First-principles data

With GGA-PBEsol, we obtain for moissanite-6H (silicon carbide) (starting from P63mc structure 1) a total-energy difference E − E_R3m of -0.17 meV atom⁻¹. Calculations on germanium monotelluride (GeTe) in F-43m with GGA-PBE yield a total-energy difference E − E_R3m of 253.6 meV atom⁻¹. Calculations on cubic potassium niobium oxide with r²SCAN (remark: doubtful: it includes the strain energy of another functional's geometry) yield a total-energy difference E − E_R3m of 7.30 meV atom⁻¹. With PBE+U, we obtain for cubic perovskite STO a total-energy difference E − E_R3m of 0.00 meV atom⁻¹. With GGA-PBE, we obtain for hexagonal zinc sulphide (B4-type starting model) a total-energy difference E − E_R3m of 1.80 meV atom⁻¹.